1. B2 IrAl (Pm-3m): LDA (remark: doubtful) electronic DOS in a window of about ±0.2 eV centered on the Fermi energy 0.272 states/eV per atom
2. FeCoNi (Imm2), (010) facet, t_film = 7.0 Å: PET-OMat-S (machine-learned potential) surface energy 2.5 J m-2
3. ecandrewsite (ZnTiO3), (11-20) facet, t_film = 5.1 Å: PBEsol avg. NN distance rNN 1.881 angstrom, slab thickness between the outermost nuclei 4.207 angstrom, shortest interatomic contact 1.790 angstrom
4. HfZr2N3 (I4/mmm): PBE electronic DOS in a window of about ±0.2 eV centered on the Fermi energy 0.318 states/eV per atom